* bare Rh(111) slab, I atom (bonded to H, and to 3 Rh of the surface) of intact adsorbed HI, coverage 1.01 per nm²: r2SCAN on r2SCAN+rVV10 geometries (remark: at best metastable, as a reacted form is lower) Bader charge of I (ground state) 0.28 e, Bader charge of I (with the core hole, counting its charge) 0.29 e, adsorbate's gain of Bader electrons with the core hole (which overstates the charge transfer) 0.93